First-principles data

HSE06 ΔSCF on r2SCAN+rVV10 geometries gives a surface Al atom (bonded to 3 O, and to Cl of the adsorbate; 0.1 Å below the adsorbate-free surface's top heavy atom) beside intact adsorbed TiCl4 on bare amorphous Al2O3 (coverage 0.90 per nm²) (remark: its lab check passed, but had no case like this; one small patch, and a learned potential made the glass; its calibration, in a metal, may not carry over; at best metastable, as a reacted form is lower) an Al 2p3/2 core ionization energy (relative to the vacuum level of the surface with no adsorbate, calibrated using one experimental peak) of 80.04 eV.